r²SCAN+rVV10 predicts that amorphous Ge-Te-As-P (30 at.% Te, 27 at.% As and 7 at.% P, balance Ge) (remark: a learned potential made the glass; this method failed its lab check; its conductivities tend to be low) has a κAF at 600 K of 0.165 W m-1 K-1.
r2SCAN meta-GGA predicts that amorphous W-N (33 at.% N, balance W) (remark: a learned potential made the glass; this method failed its lab check) has a total thermal conductivity κ_tot at 100 K of 1.62 W m-1 K-1, a total thermal conductivity κ_tot at 150 K of 2.28 W m-1 K-1, a total thermal conductivity κ_tot at 200 K of 2.90 W m-1 K-1, a total thermal conductivity κ_tot at 250 K of 3.50 W m-1 K-1, a total thermal conductivity κ_tot at 400 K of 5.29 W m-1 K-1 and a total thermal conductivity κ_tot at 500 K of 6.48 W m-1 K-1.
r²SCAN+rVV10 gives amorphous hafnium tantalum oxide (Ta/(Hf+Ta) = 0.5) (remark: a learned potential made the glass; this method failed its lab check; its conductivities tend to be low) a κAF at 100 K of 0.384 W m-1 K-1, a κAF at 150 K of 0.526 W m-1 K-1, a κAF at 200 K of 0.636 W m-1 K-1, a κAF at 250 K of 0.718 W m-1 K-1, a κAF at 400 K of 0.858 W m-1 K-1 and a κAF at 500 K of 0.903 W m-1 K-1.
HSE06 hybrid DFT gives a titanium interstitial in amorphous Si₃N₄ (arithmetic mean over sites) (remark: this method failed its lab check in oxides; a learned potential made the glass) an effective correlation energy U_eff at q = +2 of 1.18 eV and an effective correlation energy U_eff at q = +1 of 0.14 eV.
r²SCAN+rVV10 predicts that amorphous tantalum barium oxide (Ba/(Ta+Ba) = 0.28) (remark: a learned potential made the glass) has a harmonic cV at 500 K of 0.338 kJ/(kg K) and a harmonic cV at 600 K of 0.350 kJ/(kg K).
r²SCAN+rVV10 gives amorphous Ta94Ga6 oxide (remark: a learned potential made the glass; this method failed its lab check; its conductivities tend to be low) an Allen-Feldman thermal conductivity at 300 K of 0.651 W m-1 K-1 and a thermal diffusivity (300 K) of 0.306 mm²/s.
r2SCAN meta-GGA gives arsenic at the gallium position in amorphous InGaZnO₄ (site-averaged, EF at VBM, chemical potentials referenced to black As and α-Ga) (remark: the same calculation in HSE06 failed its lab check; a learned potential made the glass; only 3 of 6 sites gave a value) a defect formation energy (q = -1) of 5.06 eV.
r²SCAN+rVV10 gives amorphous aluminum silicon oxide (Si/(Al+Si) = 0.27) (remark: a learned potential made the glass) an ε∞ of 2.63 and a static dielectric constant of 7.13.
r2SCAN meta-GGA gives amorphous IGTO (Sn:In:Ga = 72:17:11) (remark: a learned potential made the glass) a static dielectric constant of 13.941.
r²SCAN+rVV10 gives amorphous ITZO (In:Zn:Sn = 64:22:14) (remark: a learned potential made the glass; this method failed its lab check; its conductivities tend to be low) a κAF at 600 K of 0.890 W m-1 K-1.
r²SCAN+rVV10 predicts that amorphous hafnium silicon niobium yttrium oxide (Si/(Hf+Si+Nb+Y) = 0.26, Nb/(Hf+Si+Nb+Y) = 0.23, Y/(Hf+Si+Nb+Y) = 0.15) (remark: a learned potential made the glass) has a harmonic cV at 500 K of 0.470 kJ/(kg K) and a harmonic cV at 600 K of 0.490 kJ/(kg K).
r²SCAN+rVV10 predicts that amorphous C65B26N9 at 2.382 g/cm³ (remark: a learned potential made the glass) has a pressure P of 3.0 GPa.
r²SCAN+rVV10 predicts that amorphous SiAlON (26.6 at.% Si, 14.3 at.% Al, 27.8 at.% O and 31.3 at.% N) (remark: a learned potential made the glass) has a mean Z*_Al of 2.78 e, a mean Z*_N of -2.26 e, a mean Z*_O of -1.93 e and a mean Z*_Si of 3.20 e.
r²SCAN+rVV10 gives amorphous Ge8Se65Te27 (remark: a learned potential made the glass; this method failed its lab check; its conductivities tend to be low) an Allen-Feldman thermal conductivity at 300 K of 0.130 W m-1 K-1 and a thermal diffusivity (300 K) of 0.105 mm²/s.
r²SCAN+rVV10 predicts that amorphous HfAlZrON (29.4 at.% Hf, 4.8 at.% Al, 3 at.% Zr, 44.6 at.% O and 18.2 at.% N) (remark: a learned potential made the glass) has a gravimetric density of 8.901 g/cm^3, a Young's modulus of 170.932 GPa, a ⟨CN_cation⟩ of 5.890, an average bond distance of 2.100 Å and a formation energy per atom (E_form) of -3.047 eV per atom.
r2SCAN meta-GGA predicts that amorphous In62Ge18Sn13Zn7 oxide (remark: a learned potential made the glass) has a static dielectric constant of 14.870.